Calculated properties

[r2SCAN0] Mg3Hg3Se4Te2 (P3m1), at 2 GPa: theoretical band gap = 1.28 eV
[r2SCAN] monoclinic BaBiO3 (C2/m), (001)-plane biaxial strain: +3%: maximum first-shell bond length around barium = 2.881 Å, out-of-plane strain ε⊥ for the (001) orientation = -2.605 %
[r2SCAN] AuCu3-type Al3U, uniaxially strained by +2.25% along [001], zero transverse strain (remark: not the ground state): net spin moment = 0.68 μB per atom
[LDA] Ru2BiO6 (ruthenium bismuth oxide) (P-31m), (0001)-plane biaxial strain: +2%: theoretical band gap = 0.00 eV
[MACE-MPA-0 (machine-learned potential)] Cd2GaBiO6 (cadmium gallium bismuth oxide) (R3): elastic stiffness coefficient c44 = 46.22 GPa, Poisson's ratio νH in the Hill approximation = 0.337, polycrystalline P-wave velocity = 5.114 km/s, aggregate shear-wave velocity VS = 2.535 km/s, θD^el = 362.1 K
[PET-OMAD-S (machine-learned potential)] Mo3GaC2 (molybdenum gallium carbide) (P6_3/mmc): bulk elastic modulus = 213 GPa
[TM] FeNiAs (iron nickel arsenide) (P-62m), all spins aligned parallel: density of states within about 0.2 eV of the Fermi energy = 0.781 states/eV per atom, DOS spin polarization near EF = -27.90 %, maximum local spin moment = 1.955 Bohr magnetons
[PET-OMat-S (machine-learned potential)] Mn2HfZr2S8 (manganese hafnium zirconium sulfide) (C2/m): enthalpy of formation = -1.23 eV per atom